{"compound": "PdPtBiSn", "space_group": "P3m1, #156", "system": "(1+1) SL", "method": "WC", "density of states N(E) averaged over approximately E_F ± 0.4 eV [states/eV per atom]": 0.465}
{"compound": "SnPbGeSi", "space_group": "Pmm2, #25", "system": "(1+1) SL", "method": "DFT (PBE)", "density of states N(E) averaged over approximately E_F ± 0.4 eV [states/eV per atom]": 0.090}
{"compound": "HfIn", "space_group": "Pnma, #62", "method": "LAK", "density of states N(E) averaged over approximately E_F ± 0.4 eV [states/eV per atom]": 0.544}
{"compound": "Ti2SeS", "space_group": "P21/c", "system": "2 + 2 superlattice", "method": "DFT (PBEsol)", "remark": "doubtful: the average over energy may be far from the value at the Fermi level itself, and can even change the other way", "density of states N(E) averaged over approximately E_F ± 0.4 eV [states/eV per atom]": 0.641}
{"compound": "HfWS2Se2", "space_group": "P3m1, #156", "system": "(1+1) SL", "method": "DFT (PBEsol)", "density of states N(E) averaged over approximately E_F ± 0.4 eV [states/eV per atom]": 0.212}
{"compound": "AgPt", "space_group": "P3m1, #156", "system": "(2+2) SL", "method": "DFT (PBE)", "density of states N(E) averaged over approximately E_F ± 0.4 eV [states/eV per atom]": 0.719}
{"compound": "CoNiSi4", "space_group": "P4/mmm, #123", "method": "DFT (r2SCAN)", "density of states N(E) averaged over approximately E_F ± 0.4 eV [states/eV per atom]": 0.176}
{"compound": "Hf3Zr3O2", "space_group": "P321", "system": "1 + 1 superlattice", "method": "revPBE", "density of states N(E) averaged over approximately E_F ± 0.4 eV [states/eV per atom]": 0.604}